{"compound": "ScTaAg", "space_group": "P4/nmm, #129", "method": "r2SCAN", "phonon-limited in-plane resistivity ρab at 300 K [μΩ cm]": 22.30, "ρc (phonon-limited, 300 K) [μΩ cm]": 21.60, "total EPC strength λ": 0.225, "electron MFP at 300 K [nm]": 9.998}
{"compound": "Ga4N3As", "space_group": "P3m1", "method": "r2SCAN", "phonon-limited in-plane resistivity ρab at 300 K [μΩ cm]": 24.19, "ρc (phonon-limited, 300 K) [μΩ cm]": 42.19, "total EPC strength λ": 0.236, "electron MFP at 300 K [nm]": 24.14}